First-principles data

When an ordered monolayer of the thiol C4H10S (R-SH → RS* + ½ H2, R = butyl) on bare Cu(100) surface (coverage 3.94 molecules nm⁻², 1 per surface cell) is calculated with rev-vdW-DF2 (remark: this kind of calculation missed its lab check; without the metal adatoms that real thiolates bind), the monolayer thickness (from the uncoated surface's top atom to the molecules', not counting H) is 5.5 Å.
When the reaction [C5H7O2]* + HfCl4 → Cl* + [C5H7O2]HfCl3* at a full inhibitor layer of acetylacetone (enol) (bound by Hacac → C5H7O2* + ½ H2; 2.7 per nm²) on bare Co(0001) (1.47 nm² cell, gas at 10 Pa) is calculated with transition-state theory on rev-vdW-DF2//r2SCAN+rVV10 (remark: not checked against measurements; from a constrained structure, not a true saddle; with estimated vibrations), the log10 of the reverse rate constant in s⁻¹ (250 °C) is 10.0 and the log10 of the forward rate per site in s⁻¹, ignoring the reverse reaction (250 °C) is 4.0.
We ran DFT-r2SCAN on the C_O-Ti_Hf complex in monoclinic HfO2 (charge +4, at a 3-fold site of O, C1 symmetry, local vibrational mode: the highest of 3, mainly a stretch of O-C) (remark: its lab check passed, but had no case like this) and found that its harmonic wavenumber is 1346 cm-1, its harmonic wavenumber (¹³C in place of ¹²C at the defect's C) is 1313 cm-1 and its harmonic wavenumber (¹⁸O in place of ¹⁶O at an O 1.29 Å from the defect's C) is 1319 cm-1.
We ran r2SCAN+rVV10 on layered hexagonal (held flat) AlN with In on 8.33% of the cation sites (stress-free, one quasi-random Al44In4N48 cell) (remark: not checked against measurements) and found that its lattice constant a is 3.323 Å and its lattice constant c is 4.232 Å.
We ran r2SCAN+rVV10 with PBEsol's Born charges and ε∞ on a rutile cell of 8 TiO2 formula units with 2 Ti replaced with Al and 1 O atom removed (lowest-energy arrangement considered, +2% biaxial epitaxial strain, (001) film, space group Cm, ideal rutile axes ordered a ≤ b, single-domain state at 0 K with strain held fixed) (remark: this method missed its lab check; undoped rutile TiO2 comes out much too soft) and found that its mean static permittivity is 43.6, its static permittivity normal to the film is 74.0, its static permittivity along a is 28.4, its static permittivity along b is 28.4 and its static permittivity along c is 74.0.
When the reaction GeH3SiH3(g) → GeH3* + SiH3* (dissociative adsorption; the two halves go to opposite ends of two neighbouring dimers) at whichever two nearby dimer atoms give the lowest path (bare Si and bare Si) on clean Si(001)-(2×1) surface (cell cross-section 2.36 nm² parallel to the surface) is calculated with HSE06-D3(BJ)//r2SCAN+rVV10 (remark: not checked against measurements; other bonds change too), the reaction energy (from the separated reactants to the product) is -3.52 eV.
When tetragonal Pt3Al (space group No. 127) (r2SCAN lattice parameters and atomic positions) is calculated with DFT-r2SCAN, the ballistic conductance per area (across the (001) plane) is 0.412 ×10¹⁵ S/m², the ballistic conductance per area (across the (100) plane) is 0.553 ×10¹⁵ S/m², the ballistic conductance per area (across the (110) plane) is 0.559 ×10¹⁵ S/m², the ballistic conductance per area (across the (101) plane) is 0.534 ×10¹⁵ S/m² and the ballistic conductance per area (across the (111) plane) is 0.541 ×10¹⁵ S/m².
We ran HISS on the nitrogen-on-oxygen substitutional defect in amorphous indium-gallium-zinc oxide (In:Ga:Zn molar ratio of 2:1:2) (O site, original bond lengths 1.96 Å (Zn) and 2.10, 2.18, 2.33 Å (In)) (remark: a learned potential made the glass; not checked against measurements, and a related check on crystals missed; a single hole may be bound too weakly; one site in one model; may include the glass's own relaxation; includes a lasting rearrangement of the glass) and found that its transition level below conduction band (+1/0) is 0.68 eV and its transition level above valence band (+1/0) is 2.62 eV.
We ran transition-state theory on r2SCAN+rVV10 on MoO2Cl2 adsorbed on a full inhibitor layer of trimethoxy(propyl)silane (bound by Si(nPr)(OMe)3 → SiC6H15O3* + ½ H2; 1.8 per nm²) on bare Pt(111) (1.67 nm² cell) (remark: not checked against measurements; with estimated vibrations) and found that its Arrhenius activation energy of molecular desorption (400 °C) is 0.44 eV, its log10 of the prefactor of molecular desorption in s⁻¹ (400 °C) is 16.4, its log10 of the rate constant of molecular desorption in s⁻¹ (250 °C) is 12.1 and its log10 of the rate constant of molecular desorption in s⁻¹ (400 °C) is 13.1.
When H at the Σ5 (210)[001] symmetric tilt grain boundary in fcc Rh (one solute atom per 0.81 nm²) is calculated with DFT-r2SCAN (remark: not checked against measurements; the host has moments that may be an artifact), the free-surface segregation energy from an interstitial site in bulk Rh (negative if bound) (solute at its most stable site on either fracture surface) is -0.89 eV.
When an O vacancy (charge +1; the missing O was bonded to 1 In and 2 Ga; nearest metals Ga at 1.7 Å, In at 2.2 Å, Ga at 2.7 Å, In at 3.4 Å and Ga at 3.4 Å) in amorphous multicomponent oxide with In, Ga and Zn cations in a mole ratio of 1:4:1 is calculated with DFT-r2SCAN (remark: not checked against measurements; a learned potential made the glass; this form is never the stable one in HSE06), the standard deviation of the whole ESR pattern from In, Ga and H hyperfine splittings is 119.1 mT, the standard deviation of the whole ESR pattern from In, Ga and H hyperfine splittings (without the nucleus that adds most) is 70.1 mT and the participation ratio of the spin (as a share of a cell of about 170 atoms) is 0.036.
When an O atom (bonded to 1 In and 2 Ga; to 2 In and 1 Ga without the defect; 3.74 Å from the defect) at interstitial H (charge +1; as a hydroxyl; nearest metals Ga at 2.2 Å, Zn at 2.3 Å, Zn at 2.4 Å, In at 3.1 Å and Ga at 3.1 Å) in amorphous InGaZnO4 of low density (4.75 g/cm³) is calculated with HSE06 on r2SCAN geometries (remark: such values missed their lab check; a learned potential made the glass; includes a lasting rearrangement of the glass), the quadrupole coupling C_Q of ¹⁷O is 5.68 MHz.
We ran PBE0-D3(BJ)//ωB97X-D3(BJ) on gas-phase negative ion production via e⁻ + CH2=CF → CH2C + F⁻ (parent molecule: 1-fluorovinyl radical) (remark: not checked against measurements) and found that its thermochemical threshold energy at 0 K is 0.94 eV.
We ran ωB97M-V/SMD//B3LYP-D4 on the reaction in water of the HF2⁻ anion with the silicon nitride model compound Si(NH2)2(OH)-N(SiH3)2 to break the Si–N bond (associative attack at 1 molar etchant, with 3 more water molecules included explicitly) (remark: this method missed its lab check; probably overstates the barrier, as another protonated group would leave first; ωB97M-V's Si-N barriers are far below those from measured etch rates) and found that its Gibbs energy barrier at 25 °C (largest rise from the reactants or any minimum reached first) is 61.4 kJ/mol, its log10 of the Eyring rate per bond in s⁻¹ (25 °C, 1 mol/L of etchant) is 2.0 and its log10 of the second-order Eyring rate constant per bond in L mol⁻¹ s⁻¹ (25 °C, dilute limit) is 5.0.
We ran LAK on Li2AgSn (space group F-43m) (r2SCAN structure) and found that its product ρλ of resistivity and mean free path (constant mean free path) is 12.2 ×10⁻¹⁶ Ω m².
When diethyl disulfide adsorbed on methyl-functionalized amorphous SiO2 (model of SiOCH) with 2.8 Si-CH3/nm² and 1.4 OH/nm² (cell footprint 1.45 nm²) is calculated with ωB97M-V//r2SCAN+rVV10 (remark: not checked against measurements; one patch of a glass that a learned potential made; the slab may have a lower form), the molecular adsorption energy (negative if bound) is -0.80 eV.
We ran DFT-r2SCAN on an additional Na atom dissolved in a-SiC:H (42% H) (charge q = +1, average of all cells) (remark: not checked against measurements; the glass is a bond-switching model) and found that its barrier to migrate 10 Å from its lowest site is 0.75 eV.
When the etch reaction MgF2(s) + CO(g) → MgF2(CO)(g) of periodic bulk crystal of MgF2 (space group P42/mnm) is calculated with r2SCAN+rVV10, the overall reaction energy per atom removed is 3.89 eV.
We ran optB88-vdW//rev-vdW-DF2 on Ir(111) with adsorbed CF3C(O)2CHC(CF3)O (remark: the same calculation in rev-vdW-DF2 missed its lab check) and found that its formation energy (against H2O(g), CH4(g), HF(g) and H2(g)) is 8.83 eV.
When Al substituting for Co at the coincidence interface of CoAl(110) with Si-terminated 3C-SiC(111) (one antisite atom per 0.90 nm², matched at 8:11 surface cells, rotated by 12.4°, SiC strained by 3.1% and -3.3%) is calculated with DFT-r2SCAN (remark: this method missed its lab check; an idealized interface, with no sites tried inside the SiC; the host has moments that may be an artifact; may not be fully relaxed; the interface was relaxed in a higher electronic state), the Rice-Wang change in the work of separation per antisite atom (negative if embrittling) (antisite atom on the CoAl fracture surface) is -0.79 eV and the change in the work of separation per area (antisite atom on the CoAl fracture surface) is -0.14 J/m².
When a C atom (bonded to 2 H, N and C; one of 2 alike) of intact adsorbed SiMe3(NEt2) on clean Ru(0001) surface (surface concentration Γ = 0.99 nm⁻²) is calculated with r2SCAN+rVV10, the shortest bond length C-H is 1.10 Å, the longest bond length C-H is 1.11 Å, the bond length C-N is 1.49 Å, the bond length C-C is 1.51 Å and the height above the adsorbate-free surface's top heavy atom is 3.0 Å.
We ran r2SCAN+rVV10 on Mo-site-doped 2H-MoSe2 (P63/mmc) with an atomic ratio Nb/(Mo + Nb) of 4.17% (6.7×10²⁰ cm⁻³) (bulk layered crystal, periodic array of neutral dopants, at the undoped r2SCAN+rVV10 lattice, site symmetry -6m2) (remark: not checked against measurements) and found that its mean nearest-neighbor distance of Nb is 2.567 Å, its displacement of Nb from the lattice site is 0.00 Å and its mean nearest-neighbor distance of the replaced atom in the undoped host is 2.530 Å.
When gaseous HfCp2H2 (name: bis(cyclopentadienyl)dihydridohafnium) is calculated with B2GP-PLYP-D3(BJ)//ωB97X-D3(BJ) (remark: not checked against measurements), the adiabatic ionization energy (the cation is rearranged) is 6.84 eV, the adiabatic electron affinity is 0.20 eV and the anion vertical detachment energy is 0.29 eV.
We ran rev-vdW-DF2 on an ordered monolayer of the silanetriol C12H25F3O3Si (O-H* + R-Si(OH)3 → O-Si(OH)2R* + H2O, R = 12,12,12-trifluorododecyl) on hydroxylated α-Al2O3(0001), with 15.3 bridging OH per nm² (3.41 molecules per nm², 2 per cell) (remark: this kind of calculation missed its lab check; such changes were mostly too negative; the silanes aren't cross-linked) and found that its change in work function on coating (the step in the vacuum level, with no band bending) is 2.68 eV.
We ran ωB97M-V//ωB97X-D3(BJ) on the gas-phase dissociation Ti(iPr)Cl3 → TiCl3 + iPr (remark: not checked against measurements) and found that its bond dissociation energy at 0 K is 1.88 eV.
We ran DFT-r2SCAN on an O atom (bonded to 2 In, 1 Ga and 1 Zn; 3.17 Å from the defect) at interstitial H (charge +1; as a hydroxyl; nearest metals Ga at 2.6 Å, Zn at 2.6 Å, Ga at 2.6 Å, Ga at 2.9 Å and Ga at 3.3 Å) in amorphous In-Ga-Zn oxide (In:Ga:Zn = 2:3:1) (remark: not checked against measurements; a learned potential made the glass; without the cell's charged background, about 0.2 eV higher per unit of positive charge; with the core hole its sign may differ) and found that its initial-state O 1s binding-energy shift (relative to its element's mean in the defect-free film) is -0.27 eV and its initial-state O 1s binding-energy shift (relative to the same atom without the defect) is -0.05 eV.
When the gas-phase dissociation ZrCp(NH2) → ZrCp + NH2 is calculated with B2GP-PLYP-D3(BJ)//ωB97X-D3(BJ) (remark: not checked against measurements; a ground state's spin is unsure), the bond dissociation energy at 0 K is 4.53 eV.
We ran DFT-r2SCAN on Al6Re (space group No. 63) (remark: not checked against measurements) and found that its share of the Fermi surface area (open sheets) is 99 % and its share of the Fermi surface area (closed hole pockets) is 1 %.
We ran PBEsol + Boltzmann transport with a constant relaxation time on LiSn (space group No. 10) (r2SCAN-optimized geometry with lattice parameters b < a < c) (remark: the same calculation in r2SCAN missed its lab check on Hall coefficients for a constant mean free path; so anisotropic that a polycrystal's value can lie far from the mean) and found that its ordinary weak-field Hall coefficient at 295 K (negative if electron-like) (averaged over directions) is 0.627 ×10⁻¹⁰ m³/C.
When the electron-induced cleavage of a free GaCl(NH3) molecule into neutral GaCl, the NH3⁺ fragment ion and 2 outgoing electrons is calculated with B2GP-PLYP-D3(BJ)//ωB97X-D3(BJ) (remark: not checked against measurements), the thermochemical threshold energy at 0 K is 10.44 eV.
When a Br atom (bonded to Si; one of 2 alike) of intact adsorbed SiBr4 on clean (110) surface of RuAl (surface concentration Γ = 1.00 nm⁻²) is calculated with RPBE ΔSCF on r2SCAN+rVV10 geometries (remark: not checked against measurements; at best metastable, as a reacted form is lower; a charge-transfer final state, so the main line may lie higher), the core-level Br 3d5/2 binding-energy shift (relative to Br bonded to Si in gaseous SiBr4, after adding the adsorbate-free surface's work function) is -1.57 eV.
We ran LAK on r2SCAN geometries on an In atom (bonded to 4 O; to 5 O without the defect; 3.42 Å from the defect) at an O vacancy (charge 0; the missing O was bonded to 3 In; nearest metals In at 1.5 Å, In at 2.0 Å, In at 2.3 Å, In at 3.4 Å and In at 3.6 Å) in In2O3 in the amorphous state (remark: such values missed their lab check, which had only other elements; a learned potential made the glass; it may ionize in a larger cell) and found that its quadrupole coupling C_Q of ¹¹⁵In is 263 MHz.